DFT results

Task: estimate the HSE06 result for ZnPo [P63mc] (+3% biaxial strain in the (0001) plane).
Answer: calculated energy band gap 0.26 eV